crystal & method & result \\
\hline
I4/mcm W2B(101) on Ibam Ba2ZnSb2(110) & r2SCAN+rVV10 & minimum distance across the interface d_min 2.73 Å; interface dipole (ID) 2.21 eV \\
P63/mmc Na3Sb(10-10) on P3121 GaPO4(10-10) & r2SCAN+rVV10 & minimum distance across the interface d_min 2.29 Å \\